Calculated properties

We ran r2SCAN's bands with HSE06's correction to the gap (with spin-orbit coupling) on Cu2 S4 Ti1 Zn1 (I-4, No. 82) (temperature: 300, doping: 20) and found that its calculated Eg with SOC (negative values indicate band overlap) is 1.76 eV.